{"formula": "amorphous HfO2 with 6.7×10¹⁴ OH/cm²", "case": "reaction O-H* + HfCp(NMe2)3 → O-Hf(C5H5)(NMe2)2* + HNMe2 (HfCp(NMe2)3 = (cyclopentadienyl)tris(dimethylamido)hafnium) at a full inhibitor layer of butanoic acid (bound by nPrCOOH + OH* → C4H7O2* + H2O; 5.0 per nm²), 1.19 nm² cell, gas at 10 Pa", "xc": "transition-state theory on ωB97M-V//r2SCAN+rVV10", "remark": "not checked against measurements; from a constrained structure, not a true saddle; one patch of a glass that a learned potential made; with estimated vibrations", "log10(k/s⁻¹) from the adsorbed state at 250 °C": -74.2}
{"formula": "native copper oxide modeled as Cu2O(100) with 5.6 bridging OH nm⁻²", "case": "reaction O-[C6H11]* + Hf(NMe2)4 → O-Hf(NMe2)3* + [C6H11]NMe2 (Hf(NMe2)4 = tetrakis(dimethylamido)hafnium) at a full inhibitor layer of 3-hexyne (bound by hexyne + H* → C6H11*; 2.8 per nm²), less one molecule per cell,, 1.43 nm² cell, gas at 10 Pa", "xc": "transition-state theory on HSE06-D3(BJ)//r2SCAN+rVV10", "remark": "not checked against measurements; an unconfirmed saddle; with estimated vibrations", "log10(k/s⁻¹) from the adsorbed state at 250 °C": -10.4}
{"formula": "clean Ru(0001)", "case": "reaction [C5H14NSi]* + SiH2(NEt2)2 → NEt2* + [C5H14NSi]SiH2(NEt2)* (SiH2(NEt2)2 = bis(diethylamino)silane) at a full inhibitor layer of (dimethylamino)trimethylsilane (bound by SiMe3(NMe2) → SiC5H14N* + ½ H2; 1.9 per nm²), 1.57 nm² cell, gas at 10 Pa", "xc": "transition-state theory on optB88-vdW//r2SCAN+rVV10", "remark": "not checked against measurements; from a constrained structure, not a true saddle; with estimated vibrations", "log10(k/s⁻¹) from the adsorbed state at 250 °C": -20.1}
{"formula": "amorphous Al2O3 with 7.2×10¹⁴ OH/cm²", "case": "reaction O-H* + Ru(EtCp)2 → O-Ru(EtCp)* + EtCpH (Ru(EtCp)2 = bis(ethylcyclopentadienyl)ruthenium) at a full inhibitor layer of aniline (bound by aniline + OH* → C6H6N* + H2O; 4.5 per nm²), 1.11 nm² cell, gas at 10 Pa", "xc": "transition-state theory on rev-vdW-DF2//r2SCAN+rVV10", "remark": "not checked against measurements; from a constrained structure, not a true saddle; one patch of a glass that a learned potential made; the slab has a lower form; with estimated vibrations", "log10(k/s⁻¹) from the adsorbed state at 250 °C": -77.6}
{"formula": "clean Cu(111)", "case": "reaction [C5H4N]* + Hf(NMe2)4 → NMe2* + [C5H4N]Hf(NMe2)3* (Hf(NMe2)4 = tetrakis(dimethylamido)hafnium) at a full inhibitor layer of pyridine (bound by pyridine → C5H4N* + ½ H2; 4.7 per nm²), 1.48 nm² cell, gas at 10 Pa", "xc": "transition-state theory on rev-vdW-DF2//r2SCAN+rVV10", "remark": "not checked against measurements; a surface atom is drawn up, over an unknown barrier; from a constrained structure, not a true saddle; with estimated vibrations", "log10(k/s⁻¹) from the adsorbed state at 250 °C": -17.0}
{"formula": "clean Mo(110)", "case": "reaction Mo(NMe2)4 → Mo(NMe2)3* + NMe2* (Mo(NMe2)4 = tetrakis(dimethylamido)molybdenum) at a full inhibitor layer of (dimethylamino)trimethylsilane (bound by SiMe3(NMe2) → SiC5H14N* + ½ H2; 2.0 per nm²), 1.54 nm² cell, gas at 10 Pa", "xc": "transition-state theory on rev-vdW-DF2//r2SCAN+rVV10", "remark": "not checked against measurements; a structure isn't fully relaxed; from a constrained structure, not a true saddle; the inhibitors move aside, over an unknown barrier; the top may be a constrained point on the way into the layer; with estimated vibrations", "log10(k/s⁻¹) from the adsorbed state at 250 °C": -22.3}
{"formula": "amorphous SiO2 with 4.1×10¹⁴ OH/cm²", "case": "reaction O-H* + Ru(acac)2(CO)2 → O-Ru(acac)(CO)2* + Hacac (Ru(acac)2(CO)2 = bis(acetylacetonato)dicarbonylruthenium) at a full inhibitor layer of (dimethylamino)trimethylsilane (bound by SiMe3(NMe2) + H* → SiC3H9* + C2H7N; 2.8 per nm²), 1.45 nm² cell, gas at 10 Pa", "xc": "transition-state theory on optB88-vdW//r2SCAN+rVV10", "remark": "not checked against measurements; from a constrained structure, not a true saddle; one patch of a glass that a learned potential made; the slab has a lower form; with estimated vibrations", "log10(k/s⁻¹) from the adsorbed state at 250 °C": -28.0}
{"formula": "hydroxylated ZrO2(-111) in the monoclinic phase, with 4.5 bridging OH/nm²", "case": "reaction [C4H10O3P]H* + MoCl5 → [C4H10O3P]MoCl4* + HCl at a full inhibitor layer of butylphosphonic acid (bound by BuPO3H2 + OH* → PC4H10O3* + H2O; 4.5 per nm²), 1.33 nm² cell, gas at 10 Pa", "xc": "transition-state theory on rev-vdW-DF2//r2SCAN+rVV10", "remark": "not checked against measurements; a higher saddle may lie on the way; an unconfirmed saddle; the reference layer relaxed to a lower form; with estimated vibrations", "log10(k/s⁻¹) from the adsorbed state at 400 °C": -0.2}
{"formula": "bare W(110)", "case": "reaction [C2H5O]* + Hf(MeCp)2Me(OMe) → Me* + [C2H5O]Hf(MeCp)2(OMe) (Hf(MeCp)2Me(OMe) = methoxo(methyl)bis(methylcyclopentadienyl)hafnium) at a full inhibitor layer of ethanol (bound by EtOH → C2H5O* + ½ H2; 6.7 per nm²), 1.48 nm² cell, gas at 10 Pa", "xc": "transition-state theory on rev-vdW-DF2//r2SCAN+rVV10", "remark": "not checked against measurements; a higher saddle may lie on the way; an inhibitor lifts off the surface, over an unknown barrier; from a constrained structure, not a true saddle; includes a rearrangement of the surface; the top may be a constrained point on the way into the layer; with estimated vibrations", "log10(k/s⁻¹) from the adsorbed state at 250 °C": -17.4}
{"formula": "clean TiN(100)", "case": "reaction Hf(NMe2)4 → Hf(NMe2)3* + NMe2* (Hf(NMe2)4 = tetrakis(dimethylamido)hafnium), 1.16 nm² cell, gas at 10 Pa", "xc": "transition-state theory on optB88-vdW//r2SCAN+rVV10", "remark": "r2SCAN+rVV10 missed its lab check on sticking probabilities; crowded by its periodic images; with estimated vibrations", "log10(k/s⁻¹) from the adsorbed state at 250 °C": 1.2}
{"formula": "clean Co(0001)", "case": "reaction Hf(NMe2)4 → Hf(NMe2)3* + NMe2* (Hf(NMe2)4 = tetrakis(dimethylamido)hafnium) at a full inhibitor layer of aniline (bound by aniline → C6H6N* + ½ H2; 2.0 per nm²), 1.47 nm² cell, gas at 10 Pa", "xc": "transition-state theory on optB88-vdW//r2SCAN+rVV10", "remark": "not checked against measurements; the inhibitors move aside, over an unknown barrier; with estimated vibrations", "log10(k/s⁻¹) from the adsorbed state at 250 °C": -1.2}
{"formula": "OH- and H-passivated Si(100)-(2×1) with one of each on every dimer and the OH groups lined up on a single side of the row", "case": "reaction MoO2Cl2 → MoOCl2(H)* + O* (in which the surface's Si-Si bond parts, with what it took from the surface in brackets), 1.18 nm² cell, gas at 10 Pa", "xc": "transition-state theory on HSE06-D3(BJ)//r2SCAN+rVV10", "remark": "r2SCAN+rVV10 missed its lab check on sticking probabilities; with estimated vibrations", "log10(k/s⁻¹) from the adsorbed state at 250 °C": 2.7}
{"formula": "amorphous TiO2 with 4.1×10¹⁴ OH/cm²", "case": "reaction [C5H5N]H* + Ru(EtCp)2 → [C5H5N]Ru(EtCp)* + EtCpH (Ru(EtCp)2 = bis(ethylcyclopentadienyl)ruthenium) at a full inhibitor layer of pyridine (bound by pyridine + H* → C5H6N*; 1.4 per nm²), 1.46 nm² cell, gas at 10 Pa", "xc": "transition-state theory on HSE06-D3(BJ)//r2SCAN+rVV10", "remark": "not checked against measurements; one patch of a glass that a learned potential made; the reference layer relaxed to a lower form; with estimated vibrations", "log10(k/s⁻¹) from the adsorbed state at 250 °C": -15.1}
{"formula": "amorphous InGaZnO4 with 6.9×10¹⁴ OH/cm²", "case": "reaction O-H* + Ru(tmm)(CO)3 → O-Ru(CO)3(tmm·H)* (Ru(tmm)(CO)3 = tricarbonyl(trimethylenemethane)ruthenium) at a full inhibitor layer of (dimethylamino)trimethylsilane (bound by SiMe3(NMe2) + H* → SiC3H9* + C2H7N; 3.4 per nm²), less one molecule per cell,, 1.16 nm² cell, gas at 10 Pa", "xc": "transition-state theory on optB88-vdW//r2SCAN+rVV10", "remark": "not checked against measurements; from a constrained structure, not a true saddle; one patch of a glass that a learned potential made; the slab has a lower form; the true top may be higher; with estimated vibrations", "log10(k/s⁻¹) from the adsorbed state at 250 °C": -5.6}
{"formula": "clean (001) surface of C54-type TiSi2", "case": "reaction Ru(tmm)(CO)3 → Ru(tmm)(CO)2* + CO* (Ru(tmm)(CO)3 = tricarbonyl(trimethylenemethane)ruthenium) at a full inhibitor layer of acetic acid (bound by AcOH → C2H3O2* + H*; 3.2 per nm²), less one molecule per cell,, 1.57 nm² cell, gas at 10 Pa", "xc": "transition-state theory on optB88-vdW//r2SCAN+rVV10", "remark": "not checked against measurements; a spectator ligand has slipped on or left its metal; from a constrained structure, not a true saddle; its electronic state is in doubt; the slab has a lower form; with estimated vibrations", "log10(k/s⁻¹) from the adsorbed state at 250 °C": 6.0}
{"formula": "Si0.5Ge0.5(100)(2×1) at 1 ML H coverage (one H on each dimer atom)", "case": "reaction Ge-H* + Ge2H6 → Ge-GeH3* + GeH4, 1.22 nm² cell, gas at 10 Pa", "xc": "transition-state theory on rev-vdW-DF2//r2SCAN+rVV10", "remark": "this method missed its lab check on sticking probabilities; one random arrangement of the alloy; with estimated vibrations", "log10(k/s⁻¹) from the adsorbed state at 250 °C": -6.2}
{"formula": "a-Si3N4 surface at coverages of 4.3 nm⁻² for F and 4.3 nm⁻² for NH", "case": "reaction Ru(tmm)(CO)3 → RuC7H6O3* (in which the surface's Si-N bond parts; Ru(tmm)(CO)3 = tricarbonyl(trimethylenemethane)ruthenium), 1.16 nm² cell, gas at 10 Pa", "xc": "transition-state theory on HSE06-D3(BJ)//r2SCAN+rVV10", "remark": "r2SCAN+rVV10 missed its lab check on sticking probabilities; its edge-sharing tetrahedra may be unusually reactive; one patch of a glass that a learned potential made; the slab has a lower form; with estimated vibrations", "log10(k/s⁻¹) from the adsorbed state at 250 °C": -7.0}
{"formula": "amorphous Si2N2O (1.7 NH2/nm², 3.4 OH/nm², 3.4 NH/nm²)", "case": "reaction O-H* + Ru(tmm)(CO)3 → O-Ru(CO)3(tmm·H)* (Ru(tmm)(CO)3 = tricarbonyl(trimethylenemethane)ruthenium) at a full inhibitor layer of (dimethylamino)trimethylsilane (bound by SiMe3(NMe2) + H* → SiC3H9* + C2H7N; 2.5 per nm²), 1.18 nm² cell, gas at 10 Pa", "xc": "transition-state theory on HSE06-D3(BJ)//r2SCAN+rVV10", "remark": "not checked against measurements; from a constrained structure, not a true saddle; its edge-sharing tetrahedra may be unusually reactive; one patch of a glass that a learned potential made; the slab has a lower form; with estimated vibrations", "log10(k/s⁻¹) from the adsorbed state at 250 °C": -24.5}